r2SCAN+rVV10 predicts that Ga-doped wurtzite Al0.75Sc0.25N with Ga on 50% of cation sites (zero external stress, random alloy modelled by one Ga24Sc12Al12N48 SQS) has an ECN of Ga of 4.0, a mean bond length of gallium atoms of 1.955 angstrom, an ECN of Al of 4.0, a mean bond length of aluminum atoms of 1.901 angstrom, an ECN of Sc of 4.0 and a mean bond length of scandium atoms of 2.074 angstrom. r2SCAN+rVV10 gives B1-phase GaN with Mg occupying 33.3% and Nb occupying 16.7% of cation sites (zero external stress, random alloy modelled by one Ga24Mg16Nb8N48 SQS) an ECN of Ga of 5.6, a mean bond length of gallium atoms of 2.112 angstrom, an ECN of Nb of 5.4, a mean bond length of niobium atoms of 2.075 angstrom, an ECN of Mg of 5.9 and a mean bond length of magnesium atoms of 2.193 angstrom. r2SCAN+rVV10 predicts that layered hexagonal (held flat) GaN with Sc on 25% of the cation sites (clamped to the wurtzite phase's (0001) plane at +3% biaxial strain, one quasi-random Ga36Sc12N48 cell) has an ECN of Ga of 3.5, a mean bond length of gallium atoms of 1.940 angstrom, an ECN of Sc of 4.5, a mean bond length of scandium atoms of 2.098 angstrom, an ECN of N of 3.7 and a mean bond length of nitrogen atoms of 1.974 angstrom. r2SCAN+rVV10 predicts that HfO2 in the antipolar Pbca structure, dual-substituted on the cation sublattice with 12.5% Ga and 12.5% Ta (zero external stress, random alloy modelled by one Hf24Ga4Ta4O64 SQS) has an ECN of Ga of 5.8, a mean bond length of gallium atoms of 2.050 angstrom, an ECN of Hf of 6.8, a mean bond length of hafnium atoms of 2.127 angstrom, an ECN of Ta of 6.7 and a mean bond length of tantalum atoms of 2.045 angstrom. r2SCAN+rVV10 gives cubic zinc-blende GaN with 8.33% of the cations substituted by Nd (zero external stress, random alloy modelled by one Ga44Nd4N48 SQS) an ECN of Ga of 4.0, a mean bond length of gallium atoms of 1.954 angstrom, an ECN of Nd of 4.0, a mean bond length of neodymium atoms of 2.281 angstrom, an ECN of N of 3.8 and a mean bond length of nitrogen atoms of 1.961 angstrom. r2SCAN+rVV10 gives Gd-doped layered hexagonal GaN (25% of cation sites, layers held flat) (zero external stress, random alloy modelled by one Ga36Gd12N48 SQS) an ECN of Ga of 3.5, a mean bond length of gallium atoms of 1.967 angstrom, an ECN of Gd of 4.6, a mean bond length of gadolinium atoms of 2.281 angstrom, an ECN of N of 3.3 and a mean bond length of nitrogen atoms of 2.009 angstrom. r2SCAN+rVV10 predicts that wurtzite GaN alloyed with Zn and Nb at 16.7% and 8.33% of the cation sites, respectively (zero external stress, random alloy modelled by one Ga36Zn8Nb4N48 SQS) has an ECN of Ga of 3.9, a mean bond length of gallium atoms of 1.945 angstrom, an ECN of Zn of 3.9, a mean bond length of zinc atoms of 2.020 angstrom, an ECN of Nb of 3.9 and a mean bond length of niobium atoms of 1.949 angstrom. r2SCAN+rVV10 predicts that layered hexagonal (held flat) GaN with Hf on 12.5% of the cation sites and compensating vacancies on 4.17% of the cation sites (stress-free, one quasi-random Ga40Hf6N48 cell) has an ECN of Ga of 3.6, a mean bond length of gallium atoms of 1.949 angstrom, an ECN of Hf of 4.4, a mean bond length of hafnium atoms of 2.073 angstrom, an ECN of N of 3.6 and a mean bond length of nitrogen atoms of 1.965 angstrom. r2SCAN+rVV10 gives Ga-doped tetragonal (P42/nmc) HfO2 with Ga on 18.8% of cation sites and compensating vacancies on 4.69% of O sites (zero external stress, random alloy modelled by one Hf26Ga6O61 SQS) (remark: the tetragonal cell is distorted, and is tetragonal only on average) an ECN of Ga of 4.5, a mean bond length of gallium atoms of 1.907 angstrom, an ECN of Hf of 6.5, a mean bond length of hafnium atoms of 2.123 angstrom, an ECN of O of 3.1 and a mean bond length of oxygen atoms of 2.079 angstrom. r2SCAN+rVV10 gives Ga-doped m-Hf0.5Zr0.5O2 (P21/c), 18.8 cat% Ga, with 4.69% compensating O vacancies (zero external stress, random alloy modelled by one Hf13Zr13Ga6O61 SQS) an ECN of Ga of 4.7, a mean bond length of gallium atoms of 1.944 angstrom, an ECN of Hf of 6.3, a mean bond length of hafnium atoms of 2.105 angstrom, an ECN of Zr of 6.5 and a mean bond length of zirconium atoms of 2.133 angstrom. r2SCAN+rVV10 predicts that GaN with dual cation substitution by Zn (16.7%) and Zr (16.7%) in the layered-hexagonal (h-BN-type) phase, layers held planar (zero external stress, random alloy modelled by one Ga32Zn8Zr8N48 SQS) has an ECN of Ga of 3.6, a mean bond length of gallium atoms of 1.961 angstrom, an ECN of Zn of 3.6, a mean bond length of zinc atoms of 2.035 angstrom, an ECN of Zr of 4.4 and a mean bond length of zirconium atoms of 2.100 angstrom. r2SCAN+rVV10 gives Ga-doped antipolar orthorhombic Pbca Hf0.5Zr0.5O2 with 6.25% Ga on the cation sites and 1.56% charge-compensating O vacancies on the O sites (in-plane lattice fixed to the polar phase's (111) plane at 0% biaxial strain, most stable orientation of this phase, one Hf15Zr15Ga2O63 special quasirandom structure) an ECN of Ga of 5.0, a mean bond length of gallium atoms of 1.983 angstrom, an ECN of Hf of 6.8, a mean bond length of hafnium atoms of 2.133 angstrom, an ECN of Zr of 6.7 and a mean bond length of zirconium atoms of 2.141 angstrom. r2SCAN+rVV10 predicts that Sc-doped wurtzite GaN with Sc on 41.7% of cation sites ((0001) film, equibiaxial strain +2%, one SQS realization, cell contents Ga28Sc20N48) has an ECN of Ga of 4.0, a mean bond length of gallium atoms of 1.977 angstrom, an ECN of Sc of 4.0, a mean bond length of scandium atoms of 2.095 angstrom, an ECN of N of 3.9 and a mean bond length of nitrogen atoms of 2.018 angstrom. r2SCAN+rVV10 predicts that B-doped wurtzite GaN with B on 16.7% of cation sites ((0001) film, equibiaxial strain +2%, one SQS realization, cell contents Ga40B8N48) has an ECN of Ga of 4.0, a mean bond length of gallium atoms of 1.949 angstrom, an ECN of B of 3.7, a mean bond length of boron atoms of 1.616 angstrom, an ECN of N of 3.2 and a mean bond length of nitrogen atoms of 1.825 angstrom. r2SCAN+rVV10 gives layered hexagonal (held flat) GaN with In on 33.3% of the cation sites (clamped to the wurtzite phase's (0001) plane at +3% biaxial strain, one quasi-random Ga32In16N48 cell) an ECN of Ga of 3.3, a mean bond length of gallium atoms of 1.921 angstrom, an ECN of In of 4.0, a mean bond length of indium atoms of 2.133 angstrom, an ECN of N of 3.2 and a mean bond length of nitrogen atoms of 1.966 angstrom. r2SCAN+rVV10 gives B3 (zinc blende) GaN containing 12.5 at.% substitutional Be (cation-site basis) and 4.17% compensating V_N (N-site basis) (zero external stress, random alloy modelled by one Ga42Be6N46 SQS) an ECN of Ga of 3.9, a mean bond length of gallium atoms of 1.936 angstrom, an ECN of Be of 3.3, a mean bond length of beryllium atoms of 1.728 angstrom, an ECN of N of 3.8 and a mean bond length of nitrogen atoms of 1.901 angstrom.